Calculated properties

At the rev-vdW-DF2 level, an ordered monolayer of the phosphonic acid C10H6F17O3P (R-PO(OH)2 → RPO3H* + ½ H2, R = 1H,1H,2H,2H-perfluorodecyl) on bare NiAl(110) (3.46 molecules per nm², 2 per cell) (remark: this kind of calculation missed its lab check; such changes were mostly too negative) shows a ΔWF upon coating of -0.42 eV.